Y2Hf3TiRh6 (space group I4mm) was studied in GGA-PBEsol, where its density of states within about 0.4 eV of the Fermi energy equals 0.802 states/eV per atom.

Within GGA-PBEsol, MnAuZn6 (space group P4/mmm) (ferromagnetic) is found to have a density of states within about 0.4 eV of the Fermi energy of 0.352 states/eV per atom, a spin polarization near the Fermi level of -21.35 % and a largest single-site spin moment (m_max) of 2.800 μB.